DFT results

Formula  Symmetry  Case  Method  Result
cubic Y3Au3Sb4  No. 220  -  r²SCAN  lattice thermal conductivity along a at 300 K by the Boltzmann equation in r2SCAN 1.37 W/(m K); lattice thermal conductivity along b at 300 K by the Boltzmann equation in r2SCAN 1.37 W/(m K); lattice thermal conductivity along c at 300 K by the Boltzmann equation in r2SCAN 1.37 W/(m K); free path beyond which half of the heat is carried at 300 K by the Boltzmann equation in r2SCAN 48.7 nm; share of the heat-carrying phonons' scattering that is by four-phonon collisions at 300 K by the Boltzmann equation in r2SCAN 5.3 %; lattice thermal conductivity in its best direction at 300 K by the Boltzmann equation in r2SCAN 1.37 W/(m K)
monoclinic Ti3O(PO4)3  No. 11  -  r²SCAN  density 2.99 g/cm³; energy above competing phases 37 meV/atom; cohesive energy 6.01 eV/atom
rhombohedral MgCdO2  No. 166  start: r²SCAN  GW (G0W0@r2SCAN)  theoretical band gap 3.4 eV
orthorhombic MgCdSe2  No. 33  -  HSEsol  magnetic moment 0.0 μB per atom
(001) tetragonal CuCrSnS4 surface  No. 91  -  r²SCAN  ionization energy 5.5 eV
tetragonal Hf3ZrO8  No. 121  -  r²SCAN  formation energy -3.7 eV per atom
stannite CuZn2InS4  -  -  Boltzmann equation in r2SCAN+rVV10  share of the lattice thermal conductivity that is tunnelling between modes at 300 K by the Boltzmann equation in r2SCAN 1.40 %; ratio of the best direction's lattice thermal conductivity to the worst's at 300 K by the Boltzmann equation in r2SCAN 1.03; lattice thermal conductivity in its worst direction at 300 K by the Boltzmann equation in r2SCAN 13.98 W/(m K); mean width of the phonons, as a share of their frequency, in r2SCAN with dispersion forces at 300 K 1.3 %; mean lattice thermal conductivity at 300 K by the Boltzmann equation in r2SCAN 14.24 W/(m K)
trigonal ZnInON  No. 156  -  evGW0 from r2SCAN  least direct gap by evGW0 1.08 eV
rhombohedral Mn2InMo3Se8  No. 166  -  r²SCAN  volume 24 Å³ per atom
hexagonal Ti4GaC2  No. 194  -  r²SCAN  bulk modulus 150 GPa
monoclinic BaSeF  No. 12  -  r²SCAN  bulk modulus 44 GPa
Pt2NiGe  Fmmm  -  r2SCAN with the coupling to phonons  Sommerfeld coefficient γ in r2SCAN 2.04 mJ/(mol K²)
Al3Si  Pm-3m  -  r2SCAN+rVV10  shear modulus 22 GPa; Young's modulus 60 GPa
hexagonal CaNi3Zn2  No. 191  -  r2SCAN+rVV10  magnetic moment 0.0 μB per atom
RbInTe2  I4/mcm  -  r2SCAN+rVV10  volume 36 Å³ per atom
hexagonal Zr5CSb3  No. 193  -  r²SCAN  density 7.70 g/cm³; energy above competing phases -10 meV/atom; cohesive energy 5.72 eV/atom; states at Fermi level 0.69 per eV per atom